Formula & Symmetry & Theory & Remark & Energy of mixing from CdSnHg2Te4 and CdSnHg2S4 in the P4/mmm structure [meV/atom] \\
\hline
tetragonal Cd2Sn2Hg4Te7S & I4/mmm, #139 & PBEsol & doubtful: the cell and its end members may not have kept one structure & 21.07 \\
tetragonal CdSnHg2Te2S2 & P4/mmm, #123 & PBE & doubtful: it includes the strain energy of another functional's geometry & 23.07 \\